First-principles data

ordered Mg$_{0.5}$Zn$_{0.5}$Sn$_{2}$O$_{5}$ in Amm2; r²SCAN; calculated direct band gap: 2.163 eV
Pd$_{2}$MnSb in Pm-3m; PET-OMat-S (machine-learned potential); shear modulus (VRH average): 20.19 GPa; VRH Young's modulus: 57.17 GPa; frequency of the highest optical mode at Γ in the computed cell: 210.9 cm-1; total energy with respect to the Fm-3m-ordered phase: 53.25 meV per atom; isotropic Poisson ratio (VRH): 0.416
Al$_{3}$NiCoIr in P4mm, on the lattice of IrPtNiAl3; PBEsol; calculated energy gap: 0.00 eV
ordered Ba$_{0.5}$Sr$_{0.5}$TiO$_{3}$ in R3m, +1% biaxial strain in the (0001) plane; GW (G0W0@PBE); calculated energy gap: 3.65 eV; vs lab value: Ba0.5Sr0.5TiO3 (alloy, Pm-3m): optical gap = 3.96 eV (film)
KLaNbRuO6 in F-43m, +3% uniaxial strain along [111], other dimensions held; PBEsol (remark: doubtful); net spin moment: 0.10 μB per atom
TaHfCN in P3m1; r²SCAN; atomic volume: 11.7 Å³ per atom
ordered Ta$_{0.5}$Nb$_{0.5}$P in C2, C2 order; PBEsol; ρ$_{calc}$: 8.998 g/cm³; average nearest-neighbor distance: 2.512 Å; cell parameter a: 4.691 Å; b: 11.27 Å; c-axis length: 9.377 Å; lattice parameter β (conventional cell): 90.00 degrees
ZrTi3S8 in C222; SevenNet-l3i5 (machine-learned potential); enthalpy of formation: -1.21 eV/atom
GaCu$_{2}$ScO$_{4}$ in C2/m; LDA; calculated energy gap: 1.41 eV
GaAl3PAs3 in Cm; WC; atomic volume: 22.3 Å³ per atom
Bi$_{2}$Te$_{2}$Se in R-3m, -1.5% biaxial strain in the (0001) plane; PBE+D3(BJ); softest optical mode frequency at q = 0 (negative if unstable): 42.12 cm-1
Sn$_{3}$Sb in Pm, on the lattice of Bi3Sb; LDA (remark: doubtful); average v$_{F}$: 7.230 10⁵ m/s